Calculated properties

Crystal, Case, Functional, Remark, Result
clean (0001) surface of Ru, "reaction Cl* + SiH3* → SiH3Cl (ligand's removal by a reducing agent's fragment; following SiH3Cl → SiH3* + Cl*; the grafted Si is bonded to three Ru of the surface), surface cell area 1.01 nm²", rev-vdW-DF2//r²SCAN+rVV10, not checked against measurements; other bonds change too, "overall reaction energy, products separated 3.51 eV; reaction energy to the adsorbed products, before desorption 0.49 eV; energy of desorption of the gaseous product 3.02 eV"
MoO2Br* → MoO2* + Br* on Mo(111), -, RPBE//rev-vdW-DF2, this method puts whole depositions too far uphill, "reaction energy relative to isolated adsorbed species, without coadsorbate interactions -0.15 eV"
Si(100)-(2×1):F with one F on each dimer atom, "etch step (*Ge)SiF3 → *GeF + SiF2(g) (SiF2 leaving; once the site has reacted with 2 F2; Ge in place of three of the site's Si neighbours), surface unit cell of 1.18 nm²", r²SCAN+rVV10, this method missed its lab check on desorption, ΔE_rxn including desorption of the products 3.48 eV; ΔE_des of the gaseous product 0.55 eV
Al(CH3)Br* dissociation into AlBr* and CH3* on W(110), -, r²SCAN+rVV10//rev-vdW-DF2, this method puts whole depositions too far uphill; a bond is so stretched that an adsorbate may be little more than its pieces, "reaction energy relative to isolated adsorbed species, without coadsorbate interactions -0.14 eV"
surface reaction Co(CH3N(CH3)CH2CHN(CH3)CH3)_ads → Co_ads + CH3N(CH3)CH2CHN(CH3)CH3_ads on Co(0001), -, rev-vdW-DF2, this method puts whole depositions too far uphill, "reaction energy relative to isolated adsorbed species, without coadsorbate interactions 0.16 eV"
dissociation of adsorbed OH into H* and O* on Rh(211) at an O precoverage of 7.5 nm⁻², 1.07 nm² surface supercell, optB88-vdW//rev-vdW-DF2, not checked against measurements, "reaction energy relative to isolated adsorbed species, without coadsorbate interactions 0.92 eV"
"transfer of one I atom from adsorbed cyclo[C(CH2CH3)(SiI2)CHCHCHCH] to the surface, giving cyclo[C(CH2CH3)(SiI)CHCHCHCH]*, on the silicon-terminated (111) facet of NiSi2", -, rev-vdW-DF2, not checked against measurements, "reaction energy relative to isolated adsorbed species, without coadsorbate interactions -0.57 eV"
"cleavage of bromine from surface-bound SiBr3I, with SiBr2I and Br both staying adsorbed, on NbSi2(10-12) terminated by silicon", -, rev-vdW-DF2, not checked against measurements, "reaction energy relative to isolated adsorbed species, without coadsorbate interactions -1.57 eV"
amorphous SiO2 film surface with an areal OH density of 4.1/nm², "reaction O-H* + Ru(cymene)(chd) → O-Ru(chd)(cymene·H)* (Ru(cymene)(chd) = (1,3-cyclohexadiene)(p-cymene)ruthenium) at a full inhibitor layer of acetic acid (bound by AcOH + OH* → C2H3O2* + H2O; 3.4 per nm²), 1.45 nm² surface unit cell", optB88-vdW//r²SCAN+rVV10, not checked against measurements; one patch of a glass that a learned potential made; the slab has a lower form, reaction energy from the separated reactants to the adsorbed products 0.78 eV
surface step CH2CH(O)CHC* + O* → CHCH(O)CHC* + OH* on the (111) face of iridium, -, optB88-vdW//rev-vdW-DF2, not checked against measurements, "reaction energy relative to isolated adsorbed species, without coadsorbate interactions 0.70 eV"
decomposition of adsorbed Al(C2H5)2Cl to adsorbed Al(C2H5)Cl and adsorbed C2H5 on Al/Co-terminated CoAl(110), -, RPBE//rev-vdW-DF2, this method puts whole depositions too far uphill, "reaction energy relative to isolated adsorbed species, without coadsorbate interactions -0.52 eV"
"NH2/NH-terminated amorphous Si3N4 (4.3 NH2/nm², 4.3 NH/nm²)", "reaction N-H* + HfCp2Me2 → N-Hf(C5H5)Me2* + CpH (HfCp2Me2 = bis(cyclopentadienyl)dimethylhafnium), 1.16 nm² surface unit cell", optB88-vdW//r²SCAN+rVV10, not checked against measurements; its edge-sharing tetrahedra may be unusually reactive; one patch of a glass that a learned potential made; the slab has a lower form, "reaction energy from the separated reactants to the adsorbed products -0.15 eV; ΔE, separated reactants → separated products 0.24 eV; energy required to desorb the gaseous product 0.39 eV"